Relaxed structures from a DFT study of Ta on Si's site at the perfect screw dislocation in SiC (F-43m)

They can include metastable forms and reference structures, such as a clean host or a free molecule. Learned potentials proposed many of the starting structures, and made any amorphous part.

The defect in the dipole's cell (C288Si287Ta, charge +1), relaxed in r2SCAN:
576
Lattice="16.3671 -15.1168 1.5399 15.8743 15.1168 -1.5401 0 0 12.3218" pbc="T T T"
Si 23.154 7.875 -0.751
C 10.643 7.188 -0.558
C 21.36 7.281 -0.595
Si 10.644 5.303 -0.513
Si 12.424 7.831 -0.457
Si 19.551 10.428 -0.461
C 14.235 4.71 -0.382
C 19.58 4.772 -0.447
Si 16.009 5.362 -0.38
C 16 7.247 -0.41
Si 17.779 7.896 -0.442
C 12.421 9.717 -0.426
C 17.77 9.783 -0.398
Si 14.195 10.367 -0.36
Si 14.26 2.825 -0.276
C 14.176 12.253 -0.249
Si 15.939 12.912 -0.221
C 10.922 -0.392 0.046
Si 31.345 0.308 0.018
C 15.881 14.797 -0.028
Si 4.423 0.369 0.067
Si 10.875 -2.28 0.293
C 4.374 2.249 0.298
Si 27.692 2.786 0.321
C 25.907 2.123 0.408
C 9.128 -2.989 0.521
Ta 21.546 -2.08 0.538
Si 6.148 2.865 0.505
Si 9.095 -4.816 0.599
C 6.144 4.752 0.586
C 23.409 -5.359 0.691
Si 24.066 5.353 0.689
C 24.066 7.236 0.735
C 7.285 -5.36 0.839
Si 7.94 5.331 0.823
C 7.947 7.22 0.785
Si 25.197 -4.749 0.929
C 22.26 4.793 0.915
Si 9.741 7.823 0.94
C 25.183 -2.817 1.02
Si 22.261 2.94 0.987
Si 20.463 7.912 0.984
C 20.46 9.801 1.033
Si 5.422 -2.135 1.143
C 8.27 -0.462 1.119
C 9.805 2.144 1.075
C 11.552 4.684 1.07
Si 13.331 5.328 1.134
Si 18.682 5.392 1.105
C 13.322 7.215 1.1
C 18.679 7.276 1.081
Si 15.1 7.864 1.132
Si 11.524 10.344 1.102
C 3.65 -2.797 1.2
Si 26.973 -2.247 1.227
C 20.487 2.281 1.201
Si 11.575 2.796 1.178
C 16.908 4.741 1.168
C 15.09 9.749 1.171
Si 16.865 10.4 1.169
C 15.163 2.197 1.301
Si 16.926 2.857 1.272
C 16.837 12.286 1.284
Si 20.46 0.412 1.427
C 26.856 -0.371 1.461
C 18.745 -0.287 1.517
Si 1.754 0.34 1.548
Si 9.947 0.266 1.46
Si 15.219 0.312 1.503
Si 28.662 0.284 1.547
C 5.318 -0.256 1.576
C 13.471 -0.349 1.553
C 15.411 -12.921 1.747
Si 13.514 -2.234 1.744
Si 17.178 -12.267 1.771
C 11.754 -2.887 1.849
C 17.073 -2.835 1.766
Si 18.822 -2.17 1.793
C 28.603 2.165 1.808
Si 3.476 2.873 1.841
C 17.155 -10.38 1.878
Si 13.576 -9.793 1.914
Si 18.931 -9.738 1.942
Si 15.344 -7.259 1.919
C 15.334 -5.37 1.882
Si 17.105 -4.726 1.884
C 11.793 -10.439 1.978
C 13.566 -7.905 1.953
C 18.926 -7.849 1.969
C 20.715 -5.323 2.024
Si 11.763 -4.771 1.956
Si 8.18 -2.249 2.007
Si 9.986 -7.283 2.118
Si 20.71 -7.22 2.071
C 9.986 -5.405 2.119
Si 6.998 0.443 2.106
C 7.054 2.308 2.098
Si 24.987 2.806 2.09
Si 22.531 -4.754 2.201
C 22.629 -2.885 2.204
C 24.98 4.695 2.156
Si 23.156 7.882 2.329
Si 6.377 -4.693 2.442
C 8.86 4.694 2.436
C 26.11 -5.411 2.485
C 6.386 -2.792 2.537
Si 23.138 0.436 2.471
C 23.176 2.299 2.477
Si 8.86 2.801 2.497
Si 21.362 5.401 2.497
C 10.638 7.204 2.525
C 21.363 7.281 2.49
Si 24.365 -2.273 2.65
C 19.581 4.769 2.637
Si 10.646 5.313 2.568
Si 12.422 7.837 2.624
Si 17.777 7.894 2.639
Si 19.549 10.423 2.619
Si 19.589 2.892 2.744
C 14.231 4.705 2.698
Si 16.006 5.359 2.701
C 15.998 7.244 2.67
C 12.413 9.725 2.656
C 17.768 9.779 2.682
Si 14.191 10.371 2.721
C 27.883 -2.887 2.75
Si 2.729 -2.174 2.807
Si 29.647 -2.233 2.848
C 12.48 2.161 2.78
C 17.828 2.231 2.832
Si 14.252 2.818 2.805
C 14.166 12.259 2.834
Si 15.933 12.914 2.862
C 21.449 -0.292 2.953
C 29.597 -0.348 3.036
Si 12.53 0.28 3.042
Si 17.863 0.348 3.032
C 10.73 -0.375 3.131
C 2.631 -0.291 3.056
C 16.123 -0.319 3.07
Si 26.079 0.268 3.135
Si 31.35 0.31 3.081
Si 4.366 0.359 3.14
C 15.868 14.8 3.057
C 18.077 -12.89 3.289
Si 14.505 -12.299 3.32
C 14.417 -2.865 3.3
Si 16.173 -2.204 3.272
C 14.478 -10.411 3.43
Si 16.255 -9.762 3.427
C 18.018 -5.338 3.449
Si 14.436 -4.751 3.414
C 19.788 -2.804 3.385
Si 10.832 -2.251 3.373
C 4.372 2.25 3.379
Si 27.701 2.799 3.412
C 19.828 -10.359 3.49
C 16.246 -7.873 3.46
Si 12.67 -7.284 3.511
Si 18.025 -7.23 3.492
C 12.666 -5.399 3.481
Si 19.799 -4.702 3.517
Si 21.579 -2.173 3.511
C 24.402 -0.47 3.476
C 25.927 2.145 3.513
Si 10.896 -9.805 3.565
Si 21.608 -9.734 3.632
C 10.89 -7.924 3.613
C 21.61 -7.851 3.645
C 9.045 -2.819 3.597
Si 6.137 2.92 3.596
Si 9.065 -4.741 3.676
C 6.14 4.781 3.675
Si 23.409 -7.273 3.821
C 23.422 -5.399 3.791
Si 24.06 5.342 3.768
C 24.063 7.229 3.811
C 7.28 -5.344 3.92
Si 7.944 5.335 3.909
C 7.949 7.22 3.874
Si 25.231 -4.834 4.017
C 22.265 4.752 3.997
Si 9.742 7.82 4.043
C 25.281 -3.004 4.114
Si 22.271 2.867 4.075
Si 20.458 7.909 4.064
C 20.453 9.793 4.115
Si 5.423 -2.157 4.221
C 9.785 2.116 4.178
C 11.546 4.674 4.151
C 16.906 4.74 4.248
Si 13.327 5.324 4.214
Si 18.68 5.389 4.185
C 13.32 7.213 4.178
C 18.676 7.272 4.162
Si 15.099 7.863 4.211
C 15.09 9.75 4.25
Si 11.522 10.338 4.199
Si 16.867 10.402 4.249
C 3.649 -2.808 4.279
Si 27.019 -2.282 4.316
C 20.499 2.235 4.27
Si 11.564 2.781 4.265
C 15.161 2.196 4.377
Si 16.924 2.855 4.351
C 16.84 12.289 4.362
C 27.05 -0.392 4.549
Si 20.54 0.355 4.493
C 13.469 -0.353 4.6
C 5.259 -0.291 4.633
C 18.78 -0.289 4.592
Si 1.751 0.341 4.64
Si 15.215 0.31 4.565
Si 28.745 0.282 4.631
Si 6.979 0.416 4.622
Si 9.899 0.24 4.718
C 15.412 -12.921 4.824
Si 17.179 -12.267 4.849
C 17.088 -2.83 4.844
Si 13.509 -2.238 4.812
C 11.748 -2.894 4.906
Si 18.852 -2.171 4.859
C 28.622 2.165 4.888
Si 3.475 2.875 4.924
C 17.155 -10.38 4.957
Si 13.579 -9.788 4.997
Si 18.931 -9.737 5.022
C 13.569 -7.901 5.036
C 18.925 -7.85 5.049
Si 15.347 -7.255 5
C 15.338 -5.367 4.964
Si 11.76 -4.777 5.024
Si 17.111 -4.719 4.963
C 11.799 -10.431 5.063
Si 20.708 -7.221 5.148
C 20.704 -5.331 5.101
Si 9.983 -7.288 5.18
C 9.982 -5.409 5.168
Si 22.496 -4.729 5.246
C 22.501 -2.835 5.157
C 24.39 -0.475 5.152
C 7.043 2.239 5.157
Si 24.964 2.802 5.174
C 24.971 4.694 5.239
Si 8.173 -2.301 5.264
Si 23.153 7.872 5.409
Si 6.367 -4.708 5.53
Si 24.312 -2.303 5.516
C 8.851 4.686 5.516
C 26.11 -5.417 5.604
C 6.366 -2.821 5.64
C 8.263 -0.471 5.606
C 23.164 2.241 5.586
Si 8.84 2.793 5.577
Si 21.36 5.397 5.565
C 10.643 7.186 5.607
C 21.36 7.275 5.564
C 19.582 4.757 5.709
Si 10.644 5.302 5.65
Si 12.424 7.829 5.706
Si 17.778 7.897 5.718
C 12.421 9.715 5.739
Si 19.551 10.428 5.699
Si 19.593 2.873 5.81
C 14.234 4.71 5.779
Si 16.008 5.361 5.78
C 16 7.247 5.751
C 17.77 9.783 5.762
Si 14.195 10.367 5.803
C 27.881 -2.895 5.86
Si 2.734 -2.168 5.886
Si 29.643 -2.237 5.944
C 12.497 2.165 5.861
C 17.826 2.226 5.907
Si 14.259 2.825 5.884
C 14.175 12.252 5.916
Si 15.938 12.912 5.942
Si 26.03 0.246 6.036
C 2.661 -0.284 6.141
C 16.11 -0.318 6.144
C 21.381 -0.294 6.093
Si 12.613 0.28 6.118
Si 17.863 0.342 6.095
Si 23.102 0.421 6.12
C 15.881 14.798 6.135
C 10.921 -0.392 6.206
C 29.596 -0.352 6.15
Si 31.346 0.309 6.18
Si 4.423 0.369 6.228
Si 16.17 -2.204 6.343
C 18.075 -12.889 6.371
Si 14.512 -12.293 6.402
C 14.408 -2.86 6.378
C 14.483 -10.408 6.51
Si 16.258 -9.76 6.507
C 16.247 -7.873 6.54
C 18.016 -5.34 6.53
Si 14.432 -4.747 6.492
C 19.769 -2.81 6.468
Si 10.873 -2.28 6.453
Si 21.54 -2.157 6.547
C 4.374 2.25 6.459
Si 27.69 2.784 6.483
C 19.829 -10.355 6.571
Si 10.888 -9.802 6.645
Si 12.665 -7.28 6.591
Si 18.024 -7.229 6.571
C 12.657 -5.393 6.562
Si 19.794 -4.7 6.594
C 25.907 2.119 6.571
Si 21.608 -9.722 6.722
C 10.881 -7.912 6.694
C 21.61 -7.838 6.728
C 9.126 -2.991 6.681
Si 6.148 2.866 6.666
C 6.144 4.754 6.747
Si 9.094 -4.818 6.759
Si 24.064 5.35 6.85
Si 23.405 -7.246 6.895
C 23.404 -5.349 6.854
C 7.944 7.227 6.946
C 24.065 7.235 6.895
C 7.284 -5.362 6.999
Si 7.939 5.335 6.985
Si 25.191 -4.749 7.093
Si 22.257 2.93 7.145
C 22.26 4.787 7.073
Si 9.74 7.825 7.102
Si 20.463 7.91 7.142
C 25.17 -2.822 7.178
C 9.805 2.143 7.237
C 11.553 4.683 7.232
C 18.679 7.274 7.238
C 20.46 9.8 7.192
Si 5.422 -2.135 7.304
C 8.27 -0.462 7.28
Si 11.575 2.795 7.339
C 16.908 4.74 7.326
Si 13.331 5.327 7.295
Si 18.683 5.39 7.259
C 13.323 7.214 7.261
Si 15.101 7.863 7.293
C 15.091 9.749 7.333
Si 11.52 10.342 7.265
Si 16.866 10.4 7.33
C 3.65 -2.797 7.361
Si 26.961 -2.25 7.389
C 20.49 2.256 7.355
Si 16.925 2.855 7.429
C 16.838 12.286 7.445
C 15.162 2.196 7.459
C 26.855 -0.373 7.623
Si 9.946 0.265 7.621
Si 20.476 0.37 7.579
C 5.318 -0.256 7.736
C 13.469 -0.349 7.711
C 18.745 -0.289 7.677
Si 1.754 0.34 7.71
Si 15.217 0.311 7.66
Si 28.66 0.283 7.708
C 15.412 -12.921 7.908
Si 17.178 -12.266 7.932
C 17.075 -2.832 7.92
Si 13.512 -2.235 7.902
Si 18.833 -2.171 7.927
C 17.155 -10.378 8.039
C 15.334 -5.369 8.042
Si 17.107 -4.72 8.04
C 11.751 -2.888 8.009
C 28.603 2.164 7.969
Si 3.476 2.874 8.002
C 11.793 -10.44 8.139
Si 13.576 -9.793 8.075
Si 18.931 -9.735 8.102
C 13.566 -7.905 8.114
C 18.926 -7.845 8.13
Si 15.345 -7.257 8.079
Si 11.762 -4.772 8.116
Si 20.708 -7.211 8.229
C 20.706 -5.317 8.184
C 22.503 -2.791 8.236
Si 8.18 -2.249 8.168
Si 9.984 -7.284 8.279
C 9.985 -5.406 8.279
Si 22.495 -4.698 8.326
Si 6.998 0.444 8.266
C 7.054 2.308 8.259
Si 24.983 2.81 8.251
C 24.98 4.699 8.317
Si 23.157 7.884 8.489
C 26.105 -5.409 8.648
Si 6.377 -4.693 8.602
Si 23.118 0.452 8.631
C 23.173 2.313 8.644
C 8.86 4.695 8.595
C 21.363 7.283 8.649
C 6.386 -2.793 8.698
Si 8.86 2.802 8.658
Si 10.646 5.314 8.729
Si 21.362 5.403 8.653
C 10.639 7.205 8.685
Si 24.3 -2.247 8.76
C 19.58 4.774 8.79
C 16 7.243 8.831
Si 12.423 7.837 8.784
Si 17.778 7.893 8.798
C 12.414 9.724 8.816
C 17.77 9.778 8.842
Si 19.549 10.422 8.779
C 27.873 -2.888 8.912
C 12.48 2.161 8.941
Si 19.587 2.898 8.885
C 14.232 4.705 8.859
Si 16.007 5.358 8.86
Si 14.191 10.371 8.882
Si 2.729 -2.174 8.967
Si 29.642 -2.234 9.011
C 17.825 2.234 8.987
Si 14.253 2.817 8.965
C 14.166 12.258 8.994
Si 15.933 12.914 9.022
C 21.426 -0.242 9.148
C 2.631 -0.291 9.217
C 16.118 -0.317 9.226
C 29.594 -0.349 9.198
Si 12.531 0.28 9.202
Si 31.348 0.309 9.242
Si 17.857 0.351 9.178
C 15.867 14.799 9.218
C 10.73 -0.375 9.292
Si 26.071 0.271 9.289
Si 4.366 0.36 9.301
C 18.077 -12.89 9.45
Si 16.165 -2.203 9.419
Si 14.504 -12.299 9.481
C 14.411 -2.865 9.457
C 19.754 -2.797 9.538
Si 10.832 -2.251 9.534
C 4.372 2.251 9.54
C 14.478 -10.411 9.591
C 19.828 -10.358 9.65
Si 16.255 -9.762 9.587
C 16.245 -7.873 9.621
C 12.665 -5.399 9.642
C 18.014 -5.336 9.61
Si 14.435 -4.75 9.572
Si 21.501 -2.107 9.583
C 24.389 -0.46 9.625
Si 27.7 2.799 9.572
Si 10.895 -9.804 9.725
Si 12.669 -7.283 9.671
Si 18.023 -7.229 9.651
Si 19.79 -4.694 9.671
C 25.926 2.149 9.673
Si 21.609 -9.731 9.792
C 10.89 -7.923 9.774
C 21.608 -7.847 9.803
Si 9.065 -4.741 9.837
C 9.045 -2.818 9.758
Si 6.137 2.921 9.757
C 6.14 4.782 9.834
C 23.403 -5.361 9.933
Si 24.061 5.35 9.928
Si 23.4 -7.255 9.971
C 7.947 7.228 10.026
C 24.064 7.235 9.972
C 7.28 -5.342 10.08
Si 7.944 5.339 10.065
Si 25.217 -4.822 10.169
Si 22.267 2.889 10.229
C 22.265 4.768 10.159
Si 9.741 7.825 10.199
Si 20.459 7.911 10.225
C 25.238 -2.991 10.253
C 9.786 2.116 10.338
C 11.547 4.674 10.312
Si 18.681 5.392 10.343
C 13.321 7.212 10.339
C 18.677 7.274 10.322
C 20.453 9.794 10.275
C 3.65 -2.808 10.439
Si 5.424 -2.157 10.382
C 20.483 2.288 10.422
Si 11.565 2.781 10.426
C 16.908 4.741 10.409
Si 13.329 5.324 10.375
Si 15.101 7.862 10.372
C 15.091 9.749 10.41
Si 11.522 10.34 10.355
Si 16.868 10.401 10.409
Si 27.002 -2.277 10.468
C 15.162 2.197 10.538
Si 16.925 2.857 10.509
C 16.841 12.288 10.522
Si 20.509 0.43 10.618
C 27.041 -0.389 10.707
C 18.766 -0.272 10.746
Si 15.214 0.311 10.723
C 13.469 -0.352 10.761
C 5.26 -0.29 10.793
Si 1.751 0.34 10.801
Si 28.741 0.281 10.791
Si 6.979 0.417 10.782
Si 9.9 0.241 10.879
C 15.411 -12.922 10.985
Si 17.178 -12.268 11.01
C 17.066 -2.826 10.997
Si 13.509 -2.237 10.971
Si 18.813 -2.154 10.982
C 28.62 2.164 11.048
C 17.154 -10.381 11.118
C 15.335 -5.367 11.125
Si 17.105 -4.719 11.121
C 11.748 -2.894 11.067
Si 3.475 2.873 11.085
C 11.8 -10.43 11.223
Si 13.579 -9.788 11.157
Si 18.93 -9.74 11.182
C 13.568 -7.901 11.196
C 18.922 -7.852 11.209
Si 15.345 -7.256 11.161
Si 11.761 -4.776 11.184
Si 9.984 -7.285 11.341
Si 20.704 -7.229 11.307
C 9.982 -5.406 11.328
C 20.696 -5.335 11.26
C 22.476 -2.826 11.279
C 24.377 -0.464 11.292
C 7.043 2.239 11.317
Si 24.972 2.815 11.33
Si 22.482 -4.743 11.412
Si 8.174 -2.3 11.426
C 24.974 4.703 11.398
Si 6.367 -4.707 11.691
Si 24.328 -2.284 11.687
C 23.172 2.273 11.744
Si 8.84 2.794 11.736
C 8.851 4.687 11.674
Si 21.36 5.406 11.728
C 26.107 -5.409 11.756
C 6.367 -2.82 11.801
C 8.264 -0.471 11.767
C 27.875 -2.893 12.012
Si 2.734 -2.168 12.046
C 12.499 2.165 12.022
Si 19.586 2.896 11.969
Si 29.641 -2.237 12.101
C 17.826 2.233 12.071
C 21.355 -0.144 12.184
Si 26.032 0.252 12.197
C 29.593 -0.351 12.309
C 2.661 -0.285 12.301
C 16.108 -0.316 12.307
Si 12.614 0.281 12.28
Si 17.856 0.35 12.252
Si 23.113 0.465 12.253
C 18.074 -12.89 12.532
C 14.406 -2.859 12.541
Si 16.164 -2.2 12.503
Si 14.511 -12.295 12.562
C 19.686 -2.842 12.594
C 14.482 -10.41 12.671
C 19.828 -10.357 12.732
Si 16.256 -9.763 12.668
C 16.244 -7.877 12.701
Si 18.02 -7.24 12.733
C 12.658 -5.392 12.723
C 18.006 -5.352 12.693
Si 14.431 -4.747 12.654
Si 10.891 -9.797 12.805
Si 12.666 -7.279 12.752
Si 19.783 -4.737 12.755
Si 21.608 -9.726 12.883
C 10.883 -7.909 12.854
C 21.61 -7.841 12.888
Si 23.409 -7.255 13.053
